Calculated properties

Formula	Space group	Case	Theory	Remark	Mean distance from the doped site to its 12 nearest neighbours [Å]
hcp Fe	P63/mmc	Mo substituting for Fe, 1 in 36	DFT-r2SCAN	doubtful: the cells may be in different spin or electronic states, so their differences needn't come from the stated change	2.630